DFT results

Sc2SiSe in Cmcm, (110) surface, 7.6 Å film by HSE06 hybrid DFT (remark: doubtful: it includes the strain energy of another functional's geometry) => E_surf 1.56 J m⁻²
NbMoS2Se2 in No. 156, Se-site Sb (next to 3 Nb), sublattice concentration 1/8 by MACE-MPA-0 (machine-learned potential) (remark: doubtful: it includes the strain energy of another functional's geometry) => substitution energy 1.43 eV
HfZn3Ga3 intermetallic in No. 166 by r2SCAN meta-GGA => electronic DOS in a window of about ±0.4 eV centered on the Fermi energy 0.268 states/eV per atom
cesium gold sulfide CsAuS2 in No. 127 by DFT-LDA => Debye temperature from elastic wave velocities 175.6 K
ZrWSi, (001) film, about 8 Å thick (on the ordered crystal's own axes) by r2SCAN meta-GGA => work function 4.15 eV
Ag7Cu intermetallic in No. 225, Cu-site Zn, sublattice concentration 1/4 by DFT (PBEsol) => lattice parameter along the a axis 8.026 Å, mean dopant–neighbour distance over the 12 closest atoms 2.853 Å, relative change in volume per atom 0.435 %
VPd3 intermetallic in No. 194, (0001) slab, 8.8 Å thick layer by DFT (PBEsol) => E_surf 1.82 J m⁻²
wolframite-type InVO4 in No. 13 by PBEsol+DMFT => highest long-lived on-site d-electron moment in the paramagnetic (PM) phase 0.000 μ_B, maximum short-time (τ = 0) d-shell moment 1.455 μ_B
Nb3WMo2 intermetallic in No. 8, (010) slab, 9.6 Å thick layer by HISS => work function 3.81 eV
PdCo3SiGe3 in Cm, (010) surface, 8.9 Å film by GAM => electronic DOS in a window of about ±0.2 eV centered on the Fermi energy 0.672 states/eV per atom
indium antimonide InSb, Sb-site N, sublattice concentration 1/16 by r2SCAN meta-GGA (remark: doubtful: the k-mesh, or the interpolation on it, may be too coarse) => lattice parameter along the a axis 6.453 Å, relative change in volume per atom -4.593 %
AuAg14Zn intermetallic in No. 38, neutral Zn on the Ag site (site 1 of 7), 32-atom supercell by r²SCAN+D3(BJ)-ATM => electronic DOS in a window of about ±0.4 eV centered on the Fermi energy 0.248 states/eV per atom